Calculated properties

PBE gives Ta4CN3 (Cmmm) a theoretical density of 14.77 g/cm^3, an average nearest-neighbor distance of 2.187 angstrom, a unit-cell parameter a of 6.266 angstrom, a cell parameter along the b axis of 8.873 angstrom, a cell length c of 3.145 angstrom and a mean distance between the tantalum site and the 6 closest atoms of 2.220 angstrom.